At the DFT-r2SCAN level, the V_Co–He complex in cobalt aluminide (CoAl) (Pm-3m, No. 221) (helium with 8 Al and 6 Co in its coordination shell) (remark: run without spin, though r2SCAN would give the crystal moments) shows a Bader charge on He of -0.16 e and a helium atomic volume V from Bader partitioning of 4.8 Å3.
According to r²SCAN + Kubo-Greenwood on PBEsol geometries, randomly placed Ge atoms on Ir sites in Ir (Fm-3m) (2.9 per 100 lattice sites, atoms at rest, averaged over directions) has a ρ_0 of 12.1 uOhm cm and a ρ_res/c (c = defect concentration) of 4.2 μΩ cm per % of sites.
According to r²SCAN+rVV10, a single Ta adatom on Mo(211) (remark: this method missed its lab check on barriers; the slab's magnetism may be an artefact) has an adatom migration barrier for hopping in the most favourable direction of 0.525 eV and a hopping diffusion barrier along the second easiest direction of 2.810 eV.
According to HSE06 ΔSCF on r²SCAN+rVV10 geometries, a C atom (in C5H7O2; bonded to 3 H and C; one of 2 alike) of reacted acetylacetone (enol) (split into C5H7O2 (on Zn) and H (on O)) on fluorinated wurtzite ZnO(10-10) (F coverage 11.9 nm⁻²) (adsorbate coverage of 0.75 per nm²) (remark: its lab check passed, but had no case like this; the surface is metastable, as it has a lower form; other products may be lower) has an E_B(C 1s) (adsorbate-free surface E_vac = 0, calibrated to one experimental line) of 291.06 eV.
At the optB88-vdW//rev-vdW-DF2 level, the reaction Si3H8* → SiH3SiH2* + SiH3* on Si-terminated IrSi(011) (axes b < a < c) precovered with 8.9 Cl per nm² (lateral cell area: 1.57 nm²) (remark: the same calculation in rev-vdW-DF2 missed its lab check on clean surfaces' barriers; only an estimate, as no saddle converged) shows a reaction barrier measured from the adsorbed reactant of 2.75 eV, a reverse E_a relative to isolated adsorbed products of 4.34 eV and a transition-state energy relative to the gas-phase reactant of 2.18 eV.
At the ωB97X-D3(BJ) level, the gas-phase reaction MoH2Cp2 + Si(OH)3(Si(OH)3) → MoH(Si(OH)3)Cp2 + SiH(OH)3 (second reactant: a molecular model of an oxygen vacancy, which is an Si-Si bond; surface modeled: silica) shows a Mo-Si bond length in the first product (bond formed by the reaction) of 2.46 Å, a Mayer bond order of the first product's new molybdenum–silicon bond of 0.90, a q_Hirshfeld(Mo) in product 1 of 0.32 e, a Si-H distance (new bond, second product) of 1.48 Å, a Mayer bond order of the new Si-H bond in the second product of 0.96 and a Hirshfeld charge on Si in the second product of 0.51 e.
At the HSE06 on r²SCAN geometries level, an O atom (bonded to 1 Ga and 2 Zn; 1.84 Å from the defect) at interstitial H (charge -1; as a hydroxyl; nearest metals Zn at 2.4 Å, Zn at 2.5 Å, Zn at 2.5 Å, Zn at 2.6 Å and Ga at 2.8 Å) in a-Ga-Zn-O (cation ratio Ga:Zn = 1:5) (remark: such values missed their lab check; a learned potential made the glass; metals trap two of the electrons, and in HSE06 such forms are almost never as stable as charge +1; includes a lasting rearrangement of the glass) shows a ¹⁷O quadrupolar coupling constant C_Q of 5.05 MHz.
According to r²SCAN+rVV10//rev-vdW-DF2, CH3NC(CH3)NCH2(ads) → CH3NC(CH3)NCH(ads) + H(ads) on the Cu(111) surface (remark: the same calculation in rev-vdW-DF2 missed its lab check) has a reaction barrier measured from the adsorbed reactant of 1.11 eV and a transition-state energy relative to the gas-phase reactant of -0.92 eV.
According to detailed balance with unit sticking on optB88-vdW//rev-vdW-DF2, NH3 adsorbed on the Rh (100) facet (remark: the same calculation in rev-vdW-DF2 missed its lab check on binding energies) has a log10 of the desorption rate constant in s⁻¹ at 200 °C of 3.6, a log10 of the desorption rate constant in s⁻¹ at 300 °C of 5.5 and a log10 of the desorption rate constant in s⁻¹ at 400 °C of 6.8.
According to PBEsol on rescaled r²SCAN geometries, a free-standing 2.88 nm thick (101) film of Al3Ti (I4/mmm) (D022 structure, 33 atomic layers, both faces Al-terminated and cut 0.87 Å above the next Al layer) (remark: not checked against measurements) has a formation energy per atom relative to the bulk compound at 0 K (chemical potential of excess atoms taken from aluminum metal) of 0.114 eV atom⁻¹ and a surface energy per nominal area at 0 K (excess atoms referenced to Al metal) of 1.69 J/m^2.
According to r²SCAN+rVV10, the reaction Si-Si + HCl → Si-Cl + H-Si of one molecule with one Si-Si bond in hydrogenated silicon-rich silicon nitride (SRN, a-SiN:H, H atomic fraction 13%) represented by Si52N56H16 (one representative bond, r = 2.41 Å, attacked atom Si (neighbors H ×1, N ×2, Si ×1), leaving atom Si (neighbors N ×3, Si ×1, angles to the bond 107°/110°/111°)) (remark: this method missed its lab check on reaction energies; the glass is a bond-switching model) has a product-state energy with the free molecule plus empty glass as the zero of energy (negative = more stable) of 0.25 eV.
According to DFT-r2SCAN, an O atom (bonded to 2 In and 1 Ga; 2.72 Å from the defect) at interstitial H (charge -1; as H on metal; nearest metals Ga at 1.6 Å, In at 2.1 Å, In at 2.6 Å, In at 3.2 Å and In at 3.5 Å) in a-In-Ga-O (cation ratio In:Ga = 2:1) (remark: such values missed their lab check; a learned potential made the glass; usually not the lowest form at this charge) has a ¹⁷O quadrupolar coupling constant C_Q of 5.23 MHz and a η_Q of 0.08.
At the HSE06 ΔSCF on r²SCAN+rVV10 geometries level, a C atom (in C6H19N3Sb; bonded to 3 H and N; C-N 1.48 Å; one of 2 alike) of reacted Sb(NMe2)3 (turned into C6H19N3Sb (with H from the slab, on O)) on (101)-oriented α-cristobalite SiO2 with a single-silanol surface concentration of 4.9 × 10¹⁴ cm⁻² (adsorbate coverage of 0.61 per nm²) (remark: not checked against measurements; other products may be lower; less sure, as electrons probably drifted into a level that the hole pulls down) shows a core-level C 1s binding-energy shift (relative to C bonded to 3 H and N in gaseous Sb(NMe2)3) of 0.87 eV.
At the RPBE//rev-vdW-DF2 level, AlH(CH3)2* → AlH(CH3)* + CH3* on the (110) face of IrAl, Al/Ir-terminated, with 9.8 F nm⁻² preadsorbed (lateral cell area: 1.02 nm²) (remark: the layer has a lower arrangement that the search missed; the saddle has no imaginary mode on a rigid slab; the surface itself rearranges; the layer rearranges into a higher form than its reference, and a lower one may exist; the search may have missed a lower arrangement of the layer; may include a further rebuilding of the surface; the clean surface was searched harder than the layer; the clean surface's value is doubtful) shows a ΔE_TS relative to the clean surface (gas-phase reference for both) of -1.09 eV.
At the r²SCAN + T-matrix level, an As substitutional on Mg in rock-salt magnesium oxide (q = +1) (remark: not checked against measurements; the defect's scattering is probably a little low; a charged defect's resonance can depend on the cell's size) shows a lowest phonon resonance frequency (sharp or broad resonance) in the scattering phase shifts of 4.4 THz.
According to PW6B95-D3(BJ)//ωB97X-D3(BJ), the reactant complex of the gas-phase ligand exchange MgCp2 + AlCl3 → MgCpCl + AlCpCl2 (singlet) (remark: not checked against measurements) has a relative enthalpy at 298 K (vs. separated reactants) of -83.1 kJ/mol.
At the DFT-r2SCAN level, a C substitutional on O in monoclinic zirconia (P21/c, No. 14) (3-fold Zr-coordinated O site, mean distance 2.09 Å, total magnetic moment 2 μB for q = +2 and 1 μB for q = +1, metastable configuration for q = +1) (remark: one charge is never the lowest (negative U); the spin is unsure; this method missed its lab check) shows a (+1/+2) defect level above the top of the valence band of 2.28 eV and a (+1/+2) defect level below the bottom of the conduction band of 1.87 eV.
According to RPBE, a non-defective Al–O bond near the amorphous Al2O3/1L-WSe2 interface (1.8 Å into the amorphous Al2O3 from interface 1, total charge 0, reaction: among the atoms of Al-O + HF, a step that breaks Al-O and O-H and forms Al-F and O-H) (remark: one path at one site in one model; a more direct path may be much lower; may include a change elsewhere in the stack; the top is that of the reactants' approach, before the bond breaks; not checked against measurements) has an E_a (forward) of 0.59 eV and an energy of the transition state relative to the final state of 0.01 eV.
According to DFT-r2SCAN, the V_Al–Br complex in Al1 Os1 (Pm-3m, No. 221) (Br with 8 Os and 6 Al neighbors, incl. vacancy formation, μ_Br from HBr with H2 released, μ_Al from pure Al) (remark: not checked against measurements) has a solution energy without ZPE correction of 6.16 eV and a ZPE-corrected solution energy of 6.16 eV.
At the r²SCAN+rVV10 level, a single Ru adatom on 1.5%-biaxially-tensile-strained monolayer WSe2 shows a d_min(adatom–Se) at the lowest-energy adsorption site of 2.38 Å, an adatom z coordinate at its ground-state site, with the clean surface's topmost atom at z = 0 of 1.20 Å, a Bader charge in the most favourable adsorption site of 0.20 e and a magnitude of the Hirshfeld atomic spin population N↑ − N↓ of the adatom at the minimum-energy site of 1.48 μB.
At the r²SCAN+rVV10 level, a shorted capacitor of wurtzite Al0.67Sc0.33N (0001) on Pt(111) and under Nb-ended NbN(111) (8 cation planes thick, ordered alloy with zigzag chains of the rarer cation, fcc Pt and rock-salt NbN strained to fit the film, abrupt single-domain model, polarized toward the top interface, planes counted from the interface that the polarization points away from) (remark: not checked against measurements; the top electrode is strained by up to 5.0%) shows a PDOS of cation plane 1 at the Fermi level of 0.021 per eV per cation, a PDOS of cation plane 2 at the Fermi level of 0.0049 per eV per cation, a PDOS of cation plane 3 at the Fermi level of 0.00046 per eV per cation, a PDOS of cation plane 4 at the Fermi level of 0.00015 per eV per cation, a PDOS of cation plane 5 at the Fermi level of 0.00016 per eV per cation and a PDOS of cation plane 6 at the Fermi level of 0.0013 per eV per cation.
According to PBEsol on HSE06 geometries, S on N's site next to Sc on Al's site in wurtzite AlN (P63mc) (charge 0, spin 1/2, about Cs symmetry, nucleus: N with 4 Al at 1.87 to 1.91 Å, 5.34 Å from the atom with the most spin) (remark: rough, as it's sensitive to the k-mesh) has a ¹⁴N isotropic hyperfine coupling constant of 8.44 MHz and a nitrogen-14 anisotropic hyperfine parameter (A∥ − a)/2 of 0.14 MHz.
At the r²SCAN-D4//ωB97X-D3(BJ) level, the gas-phase protolysis ScCp3 + CH3OH → Sc(CH3O)Cp2 + CpH (remark: the same calculation in ωB97M-V missed its lab check on activation energies) shows an activation enthalpy at 298 K relative to the separated reactants on the singlet surface of -44.1 kJ/mol.
At the B3LYP-D4/C-PCM with no outer waters level, the aqueous [Pt(C10H12N2O8)]²⁻ ion (square planar, singlet, ligand bound by 2 amine N and 2 carboxyl O; ligand, in any protonation state: ethylenediaminetetraacetate) shows a maximum harmonic frequency ω_max of 3176 cm-1.
At the CCSD(T)//ωB97X-D3(BJ) level, the gas-phase dissociative electron attachment e⁻ + CuCp(N2) → CuCp⁻ + N2 (remark: not checked against measurements; some of this molecule's thresholds have a large triples correction; a structure keeps a stray imaginary mode) shows a 0 K thermochemical threshold energy of 0.47 eV.
At the DD-PBE0 on HSE06 geometries level, the complex formed by a Sc substitutional on Hf and a Ti substitutional on Hf in monoclinic hafnium oxide (charge 0, spin 1/2, about C1 symmetry, nucleus: O with 3 Hf at 2.03 to 2.16 Å, 2.85 Å from the atom with the most spin) (remark: a lower, rearranged state exists) shows a Fermi contact hyperfine coupling a_iso of ¹⁷O of -5.31 MHz, an anisotropic part b of the ¹⁷O hyperfine interaction (A∥ = a_iso + 2b) of -6.71 MHz, a ¹⁷O quadrupole coupling constant of -1.06 MHz and a Voronoi spin population of the atom of 0.037 electrons.
At the HISS level, an O vacancy defect near the interface of an amorphous Al2O3 film with a β-Ga2O3(-201) substrate (layer: amorphous Al2O3, distance from interface 1: 1.4 Å, bonded atoms: 3 Al) (remark: one site in one model; shallow levels aren't counted; a lower structure may be missing) shows a stable defect charge with Fermi energy at the valence band top of β-Ga2O3 of 2 e and a preferred charge state for Fermi level at CBM (β-Ga2O3) of 0.00 e.
At the HSE06 on r²SCAN geometries level, an O atom (bonded to 1 Ga and 3 Zn; to 1 Ga and 2 Zn without the defect; 3.16 Å from the defect) at interstitial H (charge -1; as H on metal; nearest metals Zn at 1.6 Å, Zn at 1.6 Å, Ga at 2.7 Å, Ga at 3.0 Å and Ga at 3.4 Å) in a-Ga-Zn-O (cation ratio Ga:Zn = 1:1) (remark: such values missed their lab check; a learned potential made the glass; usually not the lowest form at this charge; includes a lasting rearrangement of the glass) shows a ¹⁷O quadrupolar coupling constant C_Q of 3.54 MHz.
According to DFT-PBEsol, the Ni_Al substitutional defect at the coincidence interface between RhAl(110) and O-terminated SiO2(0001) (α-quartz) (A = 1.25 nm² per solute, coincidence lattice of 10:6 surface meshes, azimuthal rotation 0°, SiO2 strained by 0.9% and -1.1%) (remark: not checked against measurements; an idealized interface, with no sites tried inside the SiO2; the partner has distorted) has a segregation energy at the most stable site, relative to a substitutional site in bulk RhAl (negative = favorable segregation) of 0.67 eV.
At the LAK on r²SCAN geometries level, an O atom (bonded to 1 In and 2 Ga at 1.88 to 2.17 Å) in a-In-Ga-O (cation ratio In:Ga = 1:1) (pristine structure from quench run 8) (remark: such values missed their lab check; a learned potential made the glass) shows a ¹⁷O quadrupolar coupling constant C_Q of 4.13 MHz.
At the DFT-PBEsol level, tantalum trialuminide (TaAl3) (I4/mmm, No. 139) (D0₂₂, shear (110)/[1-11], all other stress components relaxed) (remark: not checked against measurements; in r2SCAN an instability sets in before the peak) shows an engineering shear strain γ_m corresponding to the stress maximum of 21 %.
At the RPBE level, a single Mn adatom at a close-packed step on the Ni(100) surface shows a closest Ni contact distance at the base of the step of 2.47 Å, an AIM atomic charge at the step's foot of 0.54 e and a size of the Hirshfeld local spin moment at the step foot of 4.17 μB.